Calculated properties

compound & symmetry & system & functional & remark & lowest stable charge [e] \\
\hline
B-Ta$_{2}$O$_{5}$ & C2/c & antimony at the tantalum position ($\mathrm{Sb_{Ta}}$) & HSE & - & -2 \\
CuAu-ordered GaAlAs2 & P-4m2 & Cr on Al's site, an ordered alloy & r2SCAN with HSE06 band edges & a charge may not be stable; this method missed its lab check & -2 \\
ferroelectric LiNbO3 & R3c & interstitial Mg & HSE & a lower state may be missing; a further charge may be stable; this method missed its lab check & 0.00 \\
Ge-I & - & substitutional cadmium ($\mathrm{Cd_{Ge}}$) & HSE & a further charge may be stable; a charge may not be stable; this method missed its lab check & -2 \\